{"compound": "Ga5AlAs6", "space_group": "No. 146", "system": "neutral As-on-Al antisite, cell size N_atoms = 48", "method": "r²SCAN+rVV10", "maximum local spin moment [μB]": 0.000}
{"compound": "PtS2", "space_group": "P-3m1", "system": "sheet, 2 layers", "method": "PBE", "conduction band minimum below the vacuum level [eV]": 4.74}
{"compound": "MoGeSi", "space_group": "No. 107", "method": "PET-OMat-S (machine-learned potential)", "V/N [A^3/atom]": 14.4}
{"compound": "ordered In0.5Al0.25Ga0.25Te", "space_group": "No. 156", "method": "LDA", "calculated band gap [eV]": 0.26}
{"compound": "tetragonal germanium dioxide", "system": "(101) face, d_slab = 7.3 Å", "method": "HSE06@PBE", "conduction band minimum below the vacuum level [eV]": 5.18}
{"compound": "In3AlB2P3Sb3", "space_group": "No. 157", "method": "PBEsol", "V/N [A^3/atom]": 23.2}
{"compound": "ordered Mg0.8Cd0.2O", "space_group": "No. 87", "method": "HSE06", "calculated largest Eg near the Fermi energy [eV]": 3.809, "calculated energy separation between the highest filled and lowest empty states [eV]": 3.809}
{"compound": "In2GaAlSb4", "space_group": "Cm", "system": "(010) surface, 6.8 Å film", "method": "PW91", "remark": "doubtful: it includes the strain energy of another functional's geometry", "surface energy γ [J/m^2]": 0.46}
{"compound": "Ti4O5", "space_group": "I4/m", "system": "(100) surface, 6.6 Å film", "method": "CHGNet 0.3.0 (machine-learned potential)", "surface energy γ [J/m^2]": 0.54}
{"compound": "TaMoGe2Si2", "space_group": "No. 12", "system": "(100) face, d_slab = 8.1 Å", "method": "PBE", "remark": "doubtful: it includes the strain energy of another functional's geometry", "surface energy γ [J/m^2]": 1.66}
{"compound": "nickel monoaluminide", "system": "thin (110)-oriented layer, ca. 12 Å thick, outermost aluminum exchanged for silicon", "method": "WC", "density of electronic states g(E) within roughly 0.2 eV on either side of the Fermi level [states/eV per atom]": 0.406}
{"compound": "Pt2Al3", "space_group": "No. 164", "system": "neutral Pt-on-Al antisite (11-fold site), biaxially strained by -0.8% in the (0001) plane, supercell of 45 atoms, aluminum-rich", "method": "PBEsol", "remark": "doubtful", "E_form [eV]": 4.00}